Simulation summary

According to r2SCAN+D3(BJ), As substituting for S (As_S) (next to 1 Mo and 2 W) in SnW2MoS8 (space group Pmm2) (1 in every 16 substituted) has a density of states within about 0.4 eV of the Fermi energy of 0.294 states/eV per atom.
At the DFT (LDA) level, a neutral Sc antisite on the P site (Sc_P) (site 2 of 2) in Sc5ZrP6 (space group C2/m) (periodic cell with 36 atoms) shows a density of states within about 0.4 eV of the Fermi energy of 0.378 states/eV per atom.
According to r2SCAN+SOC, Ag substituting for Au (Ag_Au) in Ca4AuBi3 (space group P4/mmm) (1 in every 4 substituted) (remark: doubtful) has a density of states within about 0.4 eV of the Fermi energy of 0.316 states/eV per atom.
According to DFT (LDA), ZrCuGe (space group Pnma) has a density of states within about 0.4 eV of the Fermi energy of 0.448 states/eV per atom.